Crystal  Space group  Case  Theory  Remark  Result  observed
K2NiF4-type Sr₂FeO₄  -  -  the RPA on formation and cohesion (on r2SCAN's orbitals)  -  RPA cohesive energy 4.96 eV/atom; E_f (RPA) -2.514 eV/atom  -
Bi₇Ta₃O₁₈  P1  -  GW (G₀W₀@HSE06)  -  computed band-gap energy 4.22 eV  -
VNiAs  Pnma  double counting: fixed, bands: pbesol, kelvin: 600  PBEsol+DMFT at 600 K with a fixed double counting, paramagnetic  -  paramagnetic DMFT band gap 0.0 eV; DMFT mass enhancement 1.52; DMFT electronic specific heat coefficient per formula unit 5.9 mJ/(mol K²); maximum persistent local magnetic moment along one axis in the paramagnetic state (DMFT) 0.52 μB; largest equal-time local moment along one axis in DMFT 2.015 μB  -
ordered Ge₀.₃₁₂₅Si₀.₆₈₇₅  P1  (11̄0) surface  r2SCAN meta-GGA  may be polar  E_surf 1.52 J/m^2  -
Mn₂₃C₆  Fm3̄m  (110) surface  r2SCAN meta-GGA  -  E_surf 1.89 J/m^2  -
Th₄Pd₁₅Cd  P4/mmm  (100) surface  r2SCAN meta-GGA  -  E_surf 1.58 J/m^2  -
V₈Co  I4/mmm  (411) surface  r2SCAN meta-GGA  -  E_surf 2.81 J/m^2  -
Bi₂Po₃  R3̄m  -  vdW-DF-cx  -  formation energy from the elements -0.12 eV/atom  -
CaMg₂P₂  P3̄m1  -  r2SCAN+rVV10  -  bulk modulus B 63 GPa  -
AlAsO₄  I4̄  -  r2SCAN+rVV10  -  ρ 2.92 g/cc; energy above the convex hull of competing phases 62 meV/atom; E_coh 5.21 eV/atom  AlAsO4 (trigonal, P3121): density = 3.25 g/cm³ (298 K)
Ge₃As₂Te₆  R3̄m  -  r2SCAN+rVV10  -  ρ 6.29 g/cc; energy above the convex hull of competing phases 32 meV/atom; E_coh 3.02 eV/atom  density = 6.29 g/cm³ (trigonal, X-ray density)
Nb₂MnFe₃  P6₃/mmc  -  r2SCAN meta-GGA  -  volume 13.8 Å³ per atom  -
alpha-LiAlO2  R-3m  -  derived from diffusion Monte Carlo on cohesion (with LDA's fixed nodes) and from the RPA on formation and cohesion (on r2SCAN's orbitals)  -  cohesive-energy deficit in the random-phase approximation (RPA) 0.24 eV/atom  -
MgSiF₆  R3̄  -  HSE06 hybrid DFT  -  computed lowest direct bandgap 10.41 eV  -
Ra₃RuO₆  C2/m  -  constrained RPA (on r2SCAN's bands without spin)  -  cRPA Hund's coupling J for the frontier d bands 0.19 eV; ratio (cost of electron transfer between two ions)/(orbital broadening by hopping) 3.16; cRPA U/W ratio of the frontier d bands 2.98; U_cRPA (frontier d bands) 2.5 eV  -
MgCoGa  Imma  (031) surface  r2SCAN meta-GGA  -  E_surf 1.34 J/m^2  -
spinel ZnFe₂O₄  -  -  r2SCAN+U  -  ρ 5.31 g/cc; energy above the convex hull of competing phases 0 meV/atom  density = 5200 kg/m³ (spinel)
Ti₃Sn₂O₁₀  Cmm2  -  r2SCAN meta-GGA  -  net spin moment 0.00 μ_B/atom  -
NaYZn₂F₈  I422  -  r2SCAN meta-GGA  -  volume 12.3 Å³ per atom  -
Li₃BiO₄  P2/c  -  r2SCAN meta-GGA  -  ρ 5.97 g/cc; energy above the convex hull of competing phases -36 meV/atom; E_coh 3.95 eV/atom  -
CeNi₆Zn₆  Immm  (011) surface, non-spin-polarized  r2SCAN meta-GGA  -  E_surf 1.45 J/m^2  -
Mo2Si  I4/mcm  -  r2SCAN meta-GGA  -  volume 14.4 Å³ per atom  -
WAl₄  Cm  compare: mixture  RPBE against the same mixture relaxed again  -  ΔE_RPBE vs. competing-phase mixture 12 meV/atom  -
KBaI₃  R3c  -  r2SCAN+rVV10  -  formation energy from the elements -1.86 eV/atom  -